Relaxed structures from a DFT study of an SnS-type monolayer of SnTe; at -2% biaxial strain

They can include metastable forms, forms that only their symmetry keeps from distorting, and reference structures, such as a clean host or a free molecule. Many lattices were held, and may come from another functional.

A free-standing sheet (2 Sn and 2 Te atoms), relaxed in r2SCAN+rVV10:
4
Lattice="4.513 0 0 0 4.4105 0 0 0 18" pbc="T T F"
Te 1.167 0 7.08
Sn 2.745 2.205 8.225
Sn 4.407 0 9.775
Te 1.472 2.205 10.92

A free-standing sheet (2 Sn and 2 Te atoms), relaxed in r2SCAN:
4
Lattice="4.5957 0 0 0 4.4149 0 0 0 18" pbc="T T F"
Te 1.207 0 7.084
Sn 2.782 2.207 8.246
Sn 4.502 0 9.754
Te 1.48 2.207 10.916

A free-standing sheet (2 Sn and 2 Te atoms), relaxed in PBEsol:
4
Lattice="4.3836 0 0 0 4.3837 0 0 0 18" pbc="T T F"
Te 1.062 0 7.096
Sn 2.704 2.192 8.147
Sn 4.243 0 9.853
Te 1.501 2.192 10.904

A free-standing sheet (2 Sn and 2 Te atoms), relaxed in LDA:
4
Lattice="4.3472 0 0 0 4.3473 0 0 0 18" pbc="T T F"
Te 1.047 0 7.117
Sn 2.695 2.174 8.141
Sn 4.194 0 9.859
Te 1.495 2.174 10.883
